At the PBE level, a neutral Rh vacancy in TiRh3 in Pm-3m (32-atom cell, Ti-rich) (remark: doubtful: it includes the strain energy of another functional's geometry) shows a ΔEf of 1.69 eV.

At the PET-MAD-S 1.6 (machine-learned potential) level, a neutral Ti vacancy in ZrTi3N4 in Pm-3m (32-atom cell, from the pure elements) shows a ΔEf of 2.95 eV.

At the PBE level, a neutral V_O center (next to 1 Ge and 2 Si) in orthorhombic ordered Ge₀.₅Si₀.₅O₂ in Cmmm, #65 (in-plane biaxial strain of +1.6%, (001)-oriented ({001} in the tetragonal setting), supercell size 24 atoms, elemental reference states) shows a ΔEf of 4.30 eV.

At the PET-OMat-S (machine-learned potential) level, a neutral Sᵢ center in trigonal Cd₃S₂Se in P3m1, #156 (36-atom supercell, referenced to the pure elements) shows a ΔEf of 1.39 eV.

According to LDA, a neutral W vacancy in WMoSe4 in P-6m2 (24-atom cell, from the pure elements) (remark: doubtful: it includes the strain energy of another functional's geometry) has a ΔEf of 4.98 eV.

At the PBEsol level, a neutral V_Se center (site 2 of 4) in a sheet of Mo₃Se₈Ta (36-atom supercell, referenced to the pure elements) shows a ΔEf of 2.90 eV.

At the MACE-MPA-0 (machine-learned potential) level, a neutral Te vacancy (site 4 of 4) in HfSTe in P3m1 (36-atom cell, from the pure elements) (remark: doubtful: it includes the strain energy of another functional's geometry) shows a ΔEf of 1.85 eV.

At the SevenNet-l3i5 (machine-learned potential) level, a neutral V_As center (site 1 of 3) in monoclinic ordered AlP₀.₄As₀.₆ in Cm, #8 (30-atom supercell, referenced to the pure elements) shows a ΔEf of 3.69 eV.

According to PET-OMat-S (machine-learned potential), a neutral Liᵢ center in rhombohedral GaO₃Sc in R3c, #161 (40-atom supercell, referenced to the pure elements) has a ΔEf of -0.51 eV.

At the r2SCAN level, a neutral Clᵢ center in orthorhombic Br₃Cl₃Rb₂Sn in Fmm2, #42 (36-atom supercell, referenced to the pure elements) shows a ΔEf of 1.90 eV.

At the PBEsol level, a neutral V_Zn center in rhombohedral La₂NiO₆Zn in R3̄, #148 (40-atom supercell, referenced to the pure elements) (remark: doubtful) shows a ΔEf of 4.70 eV.

According to MACE-MPA-0+D3(BJ) (machine-learned potential), a neutral Hᵢ center in γ-GaSe (28-atom supercell, Ga-rich conditions) has a ΔEf of 0.66 eV.

According to PET-OMat-S+D3(BJ) (machine-learned potential), a neutral Gaᵢ center in zinc-blende AsGa in F4̄3m, #216 (32-atom supercell, As-rich conditions) has a ΔEf of 3.29 eV.

According to PBE, a neutral Ge_Si center (next to 5 Si and 5 W) in orthorhombic Ge₂Si₄W₃ in Fmm2, #42 (27-atom supercell, referenced to the pure elements) (remark: doubtful: it includes the strain energy of another functional's geometry) has a ΔEf of 0.83 eV.

According to r2SCAN, a neutral Cᵢ center in fcc Ag (27-atom supercell, referenced to the pure elements) (remark: doubtful) has a ΔEf of 4.17 eV.

At the MACE-MPA-0 (machine-learned potential) level, a neutral O vacancy (next to 1 Ir and 2 Ru) in RuIrO4 in P-421m (24-atom cell, from the pure elements) shows a ΔEf of 3.71 eV.

At the PBE+D3(BJ) level, a neutral Cuᵢ center in trigonal Se (27-atom supercell, referenced to the pure elements) (remark: doubtful) shows a ΔEf of 1.20 eV.

According to PBEsol, a neutral Sbᵢ center in tetragonal Cl₁₂FeRb₄Sb in P4/mmm, #123 (36-atom supercell, referenced to the pure elements) (remark: doubtful: it includes the strain energy of another functional's geometry) has a ΔEf of -2.33 eV.

According to PBE, a neutral V_C center in hexagonal CPTiW in P6̄m2, #187 (32-atom supercell, referenced to the pure elements) has a ΔEf of 1.03 eV.

According to rSCAN, a neutral V_Nb center in 2H-NbS₂ (24-atom supercell, Nb-rich conditions) (remark: doubtful: it includes the strain energy of another functional's geometry) has a ΔEf of 5.93 eV.

At the r2SCAN level, a neutral V_Mg center (6-fold site) in tetragonal As₂Li₂Mg₃S in P4/mmm, #123 (32-atom supercell, referenced to the pure elements) (remark: doubtful: it includes the strain energy of another functional's geometry) shows a ΔEf of 2.79 eV.

At the PBEsol level, a neutral Naᵢ center in orthorhombic Na₂O₄Se in Fddd, #70 (28-atom supercell, referenced to the pure elements) (remark: doubtful: it includes the strain energy of another functional's geometry) shows a ΔEf of 0.23 eV.

According to PBE, a neutral V_Se center in a sheet of NbSe₂ (36-atom supercell, Nb-rich conditions) (remark: doubtful: it includes the strain energy of another functional's geometry) has a ΔEf of 0.56 eV.

At the MACE-MPA-0+D3(BJ) (machine-learned potential) level, a neutral V_O center (site 3 of 4) in orthorhombic ordered ZrGe₀.₅Si₀.₅O₄ in Cmm2, #35 (24-atom supercell, referenced to the pure elements) shows a ΔEf of 4.84 eV.